DFT (LDA) gives GeSi4 (space group C2/m) a volume of 20.2 Å³ per atom.
rVV10 predicts that γ-InSe (space group R3m) ([1-100], [11-20] shear strain component = +2.25%) has an energy relative to the unstrained cell of 0.972 meV/atom and a shear stress of 0.452 GPa.
mBEEF predicts that Bi2InTlS4 (space group R-3m) (1/1 superlattice) has a theoretical band gap of 0.47 eV.
hybrid DFT (HSE06) gives GaHg2CuTe4 (space group I-4) a theoretical band gap of 0.57 eV.
WC predicts that HfSi2C3 (space group P3m1) has a hole mass (harmonic mean over directions) of 0.466 m_e.
PET-OMat-S (machine-learned potential) gives Hg6SSe5 (space group P3m1) a shear modulus (Hill average) of 14.82 GPa, a Young's modulus (Hill average) of 39.72 GPa, an elastic constant C11 of 62.18 GPa, an elastic constant C12 of 34.39 GPa, an elastic constant C13 of 27.27 GPa and an elastic constant C33 of 70.48 GPa.
hybrid DFT (HSE06) predicts that MoNb5CN5 (space group P3m1) has a theoretical band gap of 0.00 eV.
DFT (LDA) gives Al3B2P3As2 (space group R3m) (remark: doubtful: the gap is so narrow that the bands may be inverted) an electron effective mass of 0.35 electron masses.
DFT (PBEsol) predicts that AlInN2 (space group R-3m) (under biaxial strain of +2.4% in the (0001) plane) has an energy relative to the unstrained cell of 17.40 meV/atom and a mean in-plane stress, positive in tension of 11.02 GPa.
PBEsol+SOC predicts that MgSn (space group P-6m2) has a density of states within about 0.2 eV of the Fermi level of 0.467 states/eV per atom.
hybrid DFT (HSE06) predicts that Mg3Sn3Se5Te (space group P3m1) has a theoretical band gap of 1.23 eV.
DFT (PBEsol) predicts that Ba2AuSb (space group P4/mmm) has a formation energy of -0.83 eV per atom.
DFT (r2SCAN) predicts that GaAlIn2SbAs3 (space group Cm) (remark: without LO-TO splitting) has a highest zone-center phonon of 331 cm⁻¹.
WC predicts that SnPtBa (space group P-6m2) has a density of states within about 0.2 eV of the Fermi level of 0.701 states/eV per atom and a mean Fermi velocity of 4.902 10⁵ m/s.
DFT (PBEsol) predicts that Pt3VY2 (space group R-3m) has a density of states within about 0.2 eV of the Fermi level of 0.988 states/eV per atom, a spin polarisation near the Fermi level of 15.75 %, a shear modulus (Hill average) of 72.03 GPa, a Young's modulus (Hill average) of 188.5 GPa, an elastic constant C11 of 285.2 GPa and an elastic constant C12 of 95.16 GPa.
PBEsol+DMFT predicts that Cr2Cu2SrBaAs4 (space group C222) has a largest lasting moment of a d shell in the paramagnet of 3.162 μB and a largest instantaneous moment of a d shell of 3.514 μB.